Relaxed structures from a DFT study of Zr(MeCp)2Me(OMe) adsorbed on bare Cu(111)

They can include metastable forms and reference structures, such as a clean host or a free molecule. Learned potentials proposed many of the starting structures, and made any amorphous part.

A slab (C14Cu108H20OZr), relaxed in r2SCAN+rVV10 with the first 54 atoms held:
144
Lattice="13.0813 0 0 -6.5407 11.3288 0 0 0 30" pbc="T T F"
Cu 2.907 0 5
Cu 7.267 0 5
Cu 11.628 0 5
Cu 0.727 1.259 5
Cu 5.087 1.259 5
Cu 9.448 1.259 5
Cu -1.454 2.518 5
Cu 2.907 2.518 5
Cu 7.267 2.518 5
Cu 0.727 3.776 5
Cu 5.087 3.776 5
Cu 9.448 3.776 5
Cu -1.454 5.035 5
Cu 2.907 5.035 5
Cu 7.267 5.035 5
Cu -3.634 6.294 5
Cu 0.727 6.294 5
Cu 5.087 6.294 5
Cu -1.454 7.553 5
Cu 2.907 7.553 5
Cu 7.267 7.553 5
Cu -3.634 8.811 5
Cu 0.727 8.811 5
Cu 5.087 8.811 5
Cu -5.814 10.07 5
Cu -1.454 10.07 5
Cu 2.907 10.07 5
Cu 1.454 0 7.056
Cu 5.814 0 7.056
Cu 10.174 0 7.056
Cu -0.727 1.259 7.056
Cu 3.634 1.259 7.056
Cu 7.994 1.259 7.056
Cu 1.454 2.518 7.056
Cu 5.814 2.518 7.056
Cu 10.174 2.518 7.056
Cu -0.727 3.776 7.056
Cu 3.634 3.776 7.056
Cu 7.994 3.776 7.056
Cu -2.907 5.035 7.056
Cu 1.454 5.035 7.056
Cu 5.814 5.035 7.056
Cu -0.727 6.294 7.056
Cu 3.634 6.294 7.056
Cu 7.994 6.294 7.056
Cu -2.907 7.553 7.056
Cu 1.454 7.553 7.056
Cu 5.814 7.553 7.056
Cu -5.087 8.811 7.056
Cu -0.727 8.811 7.056
Cu 3.634 8.811 7.056
Cu -2.907 10.07 7.056
Cu 1.454 10.07 7.056
Cu 5.814 10.07 7.056
Cu 2.175 1.245 9.099
Cu 10.896 1.248 9.096
Cu 6.538 1.257 9.12
Cu -0.002 2.505 9.1
Cu 4.353 2.506 9.099
Cu 8.7 2.505 9.117
Cu 2.174 3.765 9.099
Cu 6.537 3.756 9.119
Cu 10.899 3.763 9.092
Cu -0.006 5.022 9.099
Cu 4.352 5.027 9.097
Cu 8.712 5.026 9.094
Cu -2.188 6.281 9.099
Cu 2.172 6.281 9.1
Cu 6.529 6.286 9.095
Cu -0.009 7.539 9.099
Cu 4.349 7.543 9.098
Cu 8.712 7.542 9.1
Cu -2.19 8.795 9.099
Cu 2.17 8.797 9.098
Cu 6.533 8.8 9.099
Cu -4.367 10.057 9.1
Cu -0.012 10.054 9.093
Cu 4.353 10.058 9.099
Cu -2.187 11.312 9.095
Cu 2.173 11.316 9.097
Cu 6.536 11.317 9.098
Cu 0.717 1.24 11.14
Cu 5.054 1.232 11.122
Cu 9.452 1.228 11.125
Cu 2.888 2.499 11.141
Cu 11.621 2.5 11.135
Cu 0.716 3.759 11.139
Cu 5.053 3.769 11.127
Cu 9.455 3.775 11.108
Cu -1.458 5.022 11.138
Cu 2.89 5.021 11.144
Cu 7.258 5.045 11.12
Cu 0.714 6.276 11.142
Cu 5.072 6.281 11.138
Cu 9.44 6.283 11.139
Cu -1.465 7.534 11.143
Cu 2.894 7.534 11.141
Cu 7.256 7.541 11.144
Cu -3.645 8.793 11.143
Cu 0.713 8.785 11.141
Cu 5.077 8.79 11.136
Cu -1.469 10.047 11.136
Cu 2.896 10.043 11.135
Cu 7.258 10.051 11.14
Cu -3.649 11.307 11.143
Cu 0.718 11.287 11.117
Cu 5.086 11.308 11.134
Cu 7.245 2.508 11.218
H 8.028 2.723 13.035
H 6.608 1.611 13.397
C 7.145 2.521 13.677
H 6.485 3.387 13.734
H 11.505 2.455 13.757
H 9.476 4.49 13.775
H 3.201 10.207 13.762
H 4.717 11.108 13.942
H 0.766 10.481 14.008
H -0.966 10.691 14.251
C 3.753 10.893 14.423
H -0.6 3.691 14.541
O 9.572 0.737 14.632
C -1.325 2.894 14.728
C 9.516 4.192 14.816
C -0.032 10.446 14.76
H -0.1 9.411 15.103
H -0.838 2.122 15.326
C 10.543 3.43 15.409
H 3.946 10.373 15.369
Zr 8.406 1.994 15.548
H 5.21 1.615 15.608
H 7.666 5.117 15.657
C 8.561 4.532 15.813
C 6.765 0.053 15.898
C 6.05 1.246 16.178
C 10.195 3.257 16.774
H 1.968 10.473 16.932
C 1.237 11.266 16.879
C 8.992 3.971 17.027
C 6.616 1.859 17.316
H 10.781 2.716 17.505
C 7.698 1.051 17.748
H 6.281 2.776 17.776
H 8.491 4.048 17.98
H 8.333 1.239 18.601

A slab (C14Cu108H20OZr), relaxed in r2SCAN+rVV10 with the first 54 atoms held:
144
Lattice="13.0813 0 0 -6.5407 11.3288 0 0 0 30" pbc="T T F"
Cu 2.907 0 5
Cu 7.267 0 5
Cu 11.628 0 5
Cu 0.727 1.259 5
Cu 5.087 1.259 5
Cu 9.448 1.259 5
Cu -1.454 2.518 5
Cu 2.907 2.518 5
Cu 7.267 2.518 5
Cu 0.727 3.776 5
Cu 5.087 3.776 5
Cu 9.448 3.776 5
Cu -1.454 5.035 5
Cu 2.907 5.035 5
Cu 7.267 5.035 5
Cu -3.634 6.294 5
Cu 0.727 6.294 5
Cu 5.087 6.294 5
Cu -1.454 7.553 5
Cu 2.907 7.553 5
Cu 7.267 7.553 5
Cu -3.634 8.811 5
Cu 0.727 8.811 5
Cu 5.087 8.811 5
Cu -5.814 10.07 5
Cu -1.454 10.07 5
Cu 2.907 10.07 5
Cu 1.454 0 7.056
Cu 5.814 0 7.056
Cu 10.174 0 7.056
Cu -0.727 1.259 7.056
Cu 3.634 1.259 7.056
Cu 7.994 1.259 7.056
Cu 1.454 2.518 7.056
Cu 5.814 2.518 7.056
Cu 10.174 2.518 7.056
Cu -0.727 3.776 7.056
Cu 3.634 3.776 7.056
Cu 7.994 3.776 7.056
Cu -2.907 5.035 7.056
Cu 1.454 5.035 7.056
Cu 5.814 5.035 7.056
Cu -0.727 6.294 7.056
Cu 3.634 6.294 7.056
Cu 7.994 6.294 7.056
Cu -2.907 7.553 7.056
Cu 1.454 7.553 7.056
Cu 5.814 7.553 7.056
Cu -5.087 8.811 7.056
Cu -0.727 8.811 7.056
Cu 3.634 8.811 7.056
Cu -2.907 10.07 7.056
Cu 1.454 10.07 7.056
Cu 5.814 10.07 7.056
Cu 2.176 1.246 9.098
Cu 6.534 1.248 9.096
Cu 10.896 1.247 9.097
Cu -0.005 2.505 9.098
Cu 4.355 2.505 9.1
Cu 8.71 2.509 9.093
Cu 2.174 3.763 9.098
Cu 6.531 3.768 9.099
Cu 10.892 3.766 9.097
Cu -0.01 5.021 9.097
Cu 4.351 5.021 9.099
Cu 8.712 5.024 9.099
Cu -2.188 6.281 9.1
Cu 2.169 6.278 9.095
Cu 6.533 6.281 9.099
Cu -0.007 7.536 9.097
Cu 4.351 7.537 9.094
Cu 8.715 7.54 9.1
Cu -2.186 8.797 9.099
Cu 2.178 8.807 9.121
Cu 6.538 8.8 9.092
Cu -4.362 10.057 9.099
Cu -0.007 10.055 9.099
Cu 4.341 10.059 9.118
Cu -2.185 11.317 9.1
Cu 2.178 11.306 9.119
Cu 6.538 11.315 9.097
Cu 0.728 1.244 11.134
Cu 5.073 1.243 11.144
Cu 9.441 1.265 11.114
Cu 2.898 2.5 11.139
Cu 7.252 2.503 11.134
Cu 11.619 2.51 11.131
Cu 0.718 3.762 11.134
Cu 5.076 3.758 11.142
Cu 9.437 3.767 11.139
Cu -1.464 5.018 11.142
Cu 2.896 5.011 11.143
Cu 7.256 5.016 11.142
Cu 0.714 6.271 11.14
Cu 5.079 6.268 11.139
Cu 9.438 6.275 11.142
Cu -1.468 7.53 11.143
Cu 2.898 7.51 11.124
Cu 7.263 7.529 11.139
Cu -3.642 8.79 11.139
Cu 0.697 8.783 11.129
Cu 5.095 8.777 11.109
Cu 7.263 10.049 11.135
Cu -1.47 10.05 11.141
Cu -3.642 11.31 11.14
Cu 0.696 11.318 11.124
Cu 5.097 11.325 11.126
Cu 2.888 10.047 11.222
H 3.702 9.831 13.045
H 2.4 11.082 13.382
H 0.521 1.444 13.712
C 2.867 10.145 13.704
H 9.713 2.069 13.825
H 5.232 8.128 13.798
H 2.132 9.347 13.818
H -5.751 10.058 13.796
H -0.907 2.472 13.94
H 8.064 2.387 14.348
C -0.326 1.651 14.384
O 11.972 0.51 14.549
C 9.101 2.362 14.689
H -4.827 8.833 14.66
C 5.255 8.435 14.837
C -5.541 9.651 14.79
H 9.397 3.379 14.951
H 0.082 1.993 15.343
C 6.294 9.166 15.449
H -5.058 10.435 15.375
Zr 4.205 10.679 15.518
H 3.354 7.584 15.639
H 1.05 11.324 15.573
C 9.271 1.428 15.843
C 4.264 8.14 15.813
C 8.461 0.3 16.136
C 10.29 1.471 16.822
C 5.917 9.369 16.801
H 11.081 2.206 16.867
C 4.682 8.701 17.031
C 2.436 10.985 17.282
H 6.503 9.896 17.541
C 10.12 0.379 17.706
H 2.027 10.105 17.753
H 4.154 8.653 17.971
H 10.736 0.151 18.562
